When the (01-12) surface of LaNi3Al9 (space group R32) (ending in half a plane of LaAl over Al, Al and Ni2Al) is calculated with r2SCAN, the workfunction is 3.8 eV.
We ran HSE06 on In on Ga's site next to a vacancy of Ga in wurtzite GaN (space group P63mc) (remark: In_Ga–v_Ga can rearrange into a lower defect) and found that its spin magnetic moment in the -1 charge state is 2 μ_B, its spin magnetic moment in the -2 charge state is 1 μ_B and its spin magnetic moment in the -3 charge state is 0 μ_B.